Simulation summary

compound	symmetry	system	theory	result
BiAsSe (110)	No. 62	8.7 Å thin film	DFT (r2SCAN)	ionization energy 4.88 eV
CoNiCuAl3	P4mm	-	hybrid DFT (HSE06)	density of states within about 0.2 eV of the Fermi level 0.259 states/eV per atom; spin polarisation near the Fermi level -17.07 %; largest spin moment on one atom 1.130 μB